Computed values

[LAK ΔSCF on r2SCAN geometries] amorphous In-Ga-Zn oxide (In:Ga:Zn = 4:2:3), In atom (with a share of the trapped electrons; neighbours O at 2.10, 2.22, 2.24, 2.37 and 2.45 Å; nearest metal In at 2.82 Å; 2.13 Å from the defect) at an O vacancy holding one H (charge -1; as H on metal; the missing O was bonded to 2 In and 2 Zn; nearest metals In at 1.7 Å, In at 2.1 Å, Zn at 2.3 Å, Zn at 2.3 Å and In at 3.2 Å) (remark: not checked against measurements; a learned potential made the glass; metals trap two of the electrons, and in HSE06 such forms are almost never as stable as charge +1; without the cell's charged background, about 0.2 eV higher per unit of positive charge): core-level In 3d binding-energy shift (relative to its element's mean in the defect-free film) = -0.25 eV
[r2SCAN+rVV10//rev-vdW-DF2] Ir(hfac) adsorbed on Ir(100), hfac: hexafluoroacetylacetonate (remark: the same calculation in rev-vdW-DF2 missed its lab check): formation energy (against Ir(s), H2O(g), CH4(g), HF(g) and H2(g)) = 9.04 eV
[DD-PBE0 on HSE06 geometries] silicon (Si), S_Si-Sb_Si, charge 0, spin 1/2, about C3v symmetry, nucleus: Si with 1 S at 2.31 Å and 3 Si at 2.33 to 2.35 Å, with the most spin, mean of 3 alike (remark: the cell is far too small for this state): net spin on the atom (in its Voronoi cell) = 0.084 electrons
[HSE06 hybrid DFT] N on Si's site near the interface of pseudomorphic Si0.75Ge0.25 on Si(001), site with 4 bonded Si neighbours, 2.4 Å into Si from interface 1 (remark: one site in one model): net spin moment (charge state +1) = 0.00 μB, length of the N atom's shortest bond, to Si (charge state +1) = 2.005 Å, intrinsic atomic orbital (IAO) charge of the N atom (charge state +1) = -0.79 e
[LAK ΔSCF on r2SCAN geometries] amorphous form of Ga2O3, Ga atom (neighbours O at 1.90, 1.91, 1.97 and 2.05 Å; H at 1.57 Å; nearest metal Ga at 3.04 Å; 1.57 Å from the defect) at interstitial H (charge -1; as H on metal; nearest metals Ga at 1.6 Å, Ga at 2.5 Å, Ga at 3.0 Å, Ga at 3.2 Å and Ga at 3.3 Å) (remark: not checked against measurements; a learned potential made the glass; usually not the lowest form at this charge; includes a lasting rearrangement of the glass; without the cell's charged background, about 0.2 eV higher per unit of positive charge): core-level Ga 2p binding-energy shift (relative to its element's mean in the defect-free film) = -0.66 eV
[optB88-vdW//rev-vdW-DF2] adlayer of CN on Al/Cu-terminated η2-CuAl(001) (axes b < c < a), simulation cell of 1.23 nm² in the surface plane (remark: not checked against measurements; lies above a mixture of thinner and denser layers in rev-vdW-DF2): mean formation energy per adsorbate (4.9 per nm², against CH4(g), NH3(g) and H2(g)) = 1.96 eV
[r2SCAN+rVV10 on rev-vdW-DF2 geometries] OH-terminated α-quartz SiO2(0001) with 9.7 geminal OH groups per nm², ordered monolayer of the aminosilane C11H19NSi (O-H* + R-SiMe2(NMe2) → O-SiMe2R* + HNMe2, R = benzyl) (remark: not checked against measurements; a small difference, which magnifies errors): reaction energy per added molecule (on going from 1.95 to 2.44 per nm², negative if favourable) = -1.1 eV, reaction energy per added molecule (on going from 2.44 to 3.25 per nm², negative if favourable) = 0.7 eV
[r2SCAN on HSE06 geometries] diamond-cubic Ge (space group Fd-3m), C on Ge's site next to S on Ge's site, at the measured lattice, charge +1, spin 1/2, about C3v symmetry, nucleus: Ge with 4 Ge at 2.45 Å, 5.76 Å from the atom with the most spin, mean of 3 alike (remark: the isotropic part lacks core polarization): isotropic ⁷³Ge hyperfine coupling a = -4.09 MHz, axial ⁷³Ge hyperfine coupling b (A∥ = a + 2b) = -0.92 MHz
[optB88-vdW on rev-vdW-DF2 geometries] bare (001)-oriented monoclinic HfO2 surface, ordered monolayer of the carboxylic acid C7H5F9O2 (R-COOH → RCOO* + H*, R = 1H,1H,2H,2H-perfluorohexyl, H* on a surface anion), molecules packed at 3.79 per nm², 1 to a cell (remark: this kind of calculation missed its lab check; such changes were mostly too negative; the surface may rebuild to a lower form; includes a rearrangement of the surface): change in work function on coating (the step in the vacuum level, with no band bending) = -0.03 eV
[CCSD(T)//ωB97X-D3(BJ)] exchange reaction YCl3(g) + SiH2Cl2(g) → YHCl2(g) + SiHCl3(g) (remark: not checked against measurements): reaction enthalpy at 298 K = 142.0 kJ/mol
[PBEsol on r2SCAN geometries] Sb atom occupying an Ti site in amorphous Ti38B25N37, arithmetic mean over sites (remark: not checked against measurements; a learned potential made the glass): substitution energy (against bulk Sb and bulk Ti) = 5.07 eV
[harmonic transition-state theory on rev-vdW-DF2] reaction Ru(PhEt)(chd)* → Ru(chd)* + PhEt* on Ru(10-15) precovered with 5.9 NH per nm², 1.69 nm² cell, PhEt: ethylbenzene, chd: 1,3-cyclohexadiene (remark: this method missed its lab check on clean surfaces' barriers; the layer rearranges into a higher form than its reference, and a lower one may exist; the search may have missed a lower arrangement of the layer; may be too fast, as any rise to the separated fragments isn't counted): log10 of the reaction probability per collision from the gas (300 °C, if the layer doesn't block it) = 0.0
[HISS] interstitial Cl in amorphous In-Ga-O with an In/Ga atomic ratio of 1/2 (remark: a learned potential made the glass; not checked against measurements; a lower hop is often missed; one hop doesn't show how mobile it is): standard deviation over sites of the lowest single-hop barrier (charge -1, Cl moves to another place) = 0.58 eV
[DFT-LDA] perovskite SrZrO3 with 1 Ga for Zr and 1 interstitial H in 8 formula units, lowest arrangement found, stress-free, space group P1, pseudocubic axes a ≤ b ≤ c (remark: not checked against measurements; includes local shifts around the defects): mean polar displacement of Zr along a = 0.001 Å, mean polar displacement of Zr along b = 0.004 Å, mean polar displacement of Zr along c = 0.017 Å
[rev-vdW-DF2] Mo(110) (clean), band of the C-H stretch of CH bonded to two C and two Mo (the lower in wavenumber of 2 such; one mode per cell) at the reacting site after the step aniline → NHPh* + H* (aniline dissociates at a bond to H), lateral cell size 1.1 nm² (remark: not checked against measurements; the product may have lower forms): infrared intensity (per cell, field normal to the surface) = 0.0 km/mol
[r2SCAN+rVV10//rev-vdW-DF2] CHCHC(C)CHCH* dissociation into CHCHCCHCH* and C* on Si-terminated HfSi(210), cell axes b < c < a (remark: not checked against measurements; the surface itself rearranges): reaction energy (each species adsorbed separately) = 0.25 eV
[r2SCAN meta-GGA] amorphous Ga-Zn-O with Ga:Zn = 1:5, Zn atom (bonded to 4 O; 3.28 Å from the defect) at interstitial H (charge +1; as a hydroxyl; nearest metals Zn at 2.3 Å, Zn at 2.4 Å, Zn at 2.4 Å, Ga at 2.6 Å and Zn at 3.1 Å) (remark: such values missed their lab check; a learned potential made the glass; includes a lasting rearrangement of the glass): quadrupole coupling C_Q of ⁶⁷Zn = -5.9 MHz, field-gradient asymmetry η = 0.88
[HSE06 on r2SCAN geometries] amorphous Ga-Zn-O with Ga:Zn = 2:1, Ga atom (bonded to 4 O at 1.82 to 1.86 Å) (the 4th highest in coupling of 4 such), non-defective cell, melt-quench realization 8 (remark: such values missed their lab check; a learned potential made the glass): quadrupole coupling C_Q of ⁷¹Ga = -15.4 MHz
[PBE0-D3(BJ)//ωB97X-D3(BJ)] gas-phase dissociation Y(iPr)Cl2 → Y(iPr)Cl + Cl (remark: not checked against measurements): bond dissociation energy at 0 K = 5.30 eV
[LAK with a full core hole on r2SCAN geometries] amorphous In-Zn-O with In:Zn = 5:1, O atom (of a hydroxyl; neighbours Zn at 2.04 Å (which has 4 O), In at 2.25 Å (6 O), In at 2.37 Å (6 O); H at 0.969 Å; 0.97 Å from the defect) at interstitial H (charge +1; as a hydroxyl; nearest metals Zn at 2.3 Å, Zn at 2.3 Å, In at 2.5 Å, In at 2.6 Å and In at 2.7 Å), 1 eV line broadening, absolute energy scale set by the measured peak of ZnO (remark: not checked against measurements; a learned potential made the glass): peak cross-section of the O K-edge absorption (1st of 2 peaks) = 1.73 Mb, peak cross-section of the O K-edge absorption (2nd of 2 peaks) = 1.03 Mb
[HSE06 (partly with r2SCAN force constants) + T-matrix] wurtzite GaN (space group P63mc), Si on N's site, neutral, 1 unpaired electron (remark: not checked against measurements; leaves out scattering by the defect's spin or reorientation; the change in the bonds probably reaches beyond the atoms calculated; from a small supercell, whose images affect the defect strongly): lowest resonant phonon-scattering frequency (sharp or broad, from the scattering phase shifts) = 2.9 THz
[HSE06 on r2SCAN geometries] non-crystalline In–Ga–Zn oxide with [In]:[Ga]:[Zn] = 2:3:1, O atom (bonded to 1 In and 2 Ga; 3.24 Å from the defect) at interstitial H (charge -1; as a hydroxyl; nearest metals Ga at 2.5 Å, In at 2.6 Å, In at 2.7 Å, In at 3.0 Å and In at 3.2 Å) (remark: such values missed their lab check; a learned potential made the glass; it may ionize in a larger cell; metals trap two of the electrons, and in HSE06 such forms are almost never as stable as charge +1): quadrupole coupling C_Q of ¹⁷O = 5.13 MHz
[one-shot HSE06 on r2SCAN+rVV10 orbitals and geometries] free-standing ZrO2 slab (parent phase: monoclinic P21/c, orientation: (111), cation layers: 6), Zr-site Al doping in the second metal layer, 2 Al and 1 vacant O site per 49 Å² of film, uncapped (remark: not checked against measurements; the k-mesh can miss a band edge): ionisation energy (face near the dopants) = 7.70 eV, ionisation energy (far face) = 7.86 eV, electron affinity (face near the dopants) = 2.35 eV, electron affinity (far face) = 2.51 eV, calculated band gap (counting any surface states) = 5.35 eV
[B2GP-PLYP-D3(BJ)//ωB97X-D3(BJ)] the gas-phase dissociative electron attachment e⁻ + SbCl2(NHtBu) → SbCl2⁻ + NHtBu (remark: not checked against measurements; a ground state's spin is unsure): thermochemical threshold energy at 0 K = 0.92 eV
[binary-encounter-Bethe (BEB) theory on G0W0 levels//ωB97X-D3(BJ)] gaseous TeOF, name: fluorooxotellurium (remark: not checked against measurements): total electron-impact ionization cross section at 10 eV = 0.0470 Å², total electron-impact ionization cross section at 12 eV = 0.238 Å², total electron-impact ionization cross section at 15 eV = 0.916 Å², total electron-impact ionization cross section at 20 eV = 2.35 Å², total electron-impact ionization cross section at 30 eV = 4.51 Å², total electron-impact ionization cross section at 50 eV = 6.45 Å²
[r2SCAN ΔSCF on r2SCAN+rVV10 geometries] hydroxyl-covered hexagonal La2O3(0001) bearing 10.0 OH groups per square nanometer, surface O atom (bonded to 3 La, and to Zr of the adsorbate; 0.1 Å below the adsorbate-free surface's top heavy atom) beside the adsorbed product of the step O-H* + O-Zr(C5H5)(NMe2)2* → (O)2Zr(C5H5)(NMe2)* + HNMe2 (earlier: ZrCp(NMe2)3 binds at O-H and loses NMe2 as HNMe2), θ = 0.83 nm⁻² (remark: its lab check passed, but had no case like this; one of several forms of this termination; the surface is metastable, as it has a lower form; the substrate's O line converged slowly; the product may have lower forms): initial-state part of the O 1s shift (relative to the substrate's own line) = 0.40 eV
[PBEsol + non-self-consistent spin-orbit coupling on rescaled r2SCAN geometries] TaN (space group Fm-3m), free-standing 0.88 nm thick (100) film, 4 atomic layers, 300 K, current along [011] (remark: not checked against measurements): ballistic conductance per width (Fermi level shifted by -0.2 eV) = 15.8 G₀/nm, ballistic conductance per width (Fermi level shifted by -0.1 eV) = 15.9 G₀/nm, ballistic conductance per width (Fermi level shifted by +0.1 eV) = 16.7 G₀/nm, ballistic conductance per width (Fermi level shifted by +0.2 eV) = 16.9 G₀/nm
[HSE06-D3(BJ)//r2SCAN+rVV10] ZnF2(110) with an extra ZnF2 formula unit, reaction Zn* + F* + Si(CH3)3(OCH3)(g) → Zn(OCH3)* + SiF(CH3)3(g) at the added Zn atom (originally bonded to 5 F), lateral cell area of 1.65 nm² (remark: not checked against measurements): reaction energy of the ligand's uptake = -0.43 eV
[ωB97M-V//ωB97X-D3(BJ)] gaseous Co(iPr-amd)2, name: bis(N,N'-diisopropylacetamidinato)cobalt (remark: not checked against measurements; not a one-electron transition, so may not be a spectrum's first strong band): vertical ionization energy = 6.86 eV
[DD-PBE0 on HSE06 geometries] m-zirconium dioxide, Ge_Zr-Hf_Zr, charge +1, spin 1/2, about C1 symmetry, nucleus: O with 1 Ge at 1.92 Å, 1 Hf at 2.26 Å and 2 Zr at 2.28 to 2.79 Å, 2.46 Å from the atom with the most spin: isotropic ¹⁷O hyperfine coupling a = -16.1 MHz, axial ¹⁷O hyperfine coupling b (A∥ = a + 2b) = -18.1 MHz, quadrupole coupling eQVzz/h of ¹⁷O = -4.44 MHz, net spin on the atom (in its Voronoi cell) = 0.107 electrons
[r2SCAN meta-GGA] amorphous Ga-Zn-O with Ga:Zn = 1:1, Ga atom (bonded to 4 O at 1.84 to 1.87 Å) (the lower in coupling of 2 such), non-defective cell, melt-quench realization 7 (remark: such values missed their lab check; a learned potential made the glass): quadrupole coupling C_Q of ⁷¹Ga = 7.3 MHz, field-gradient asymmetry η = 0.37
[DFT-LDA] two parallel WSi2N4 layers sliding from AbBcBbA BcCaCcB to AbBcBbA CaAbAaC registry, anion sites in capitals, lowest plane first, at a biaxial strain of +2% (remark: not checked against measurements): energy of a shear domain wall (Frenkel-Kontorova model) = 1.584 eV/nm, energy of a tensile domain wall (Frenkel-Kontorova model) = 2.601 eV/nm, width of a tensile domain wall (Frenkel-Kontorova model) = 11.80 nm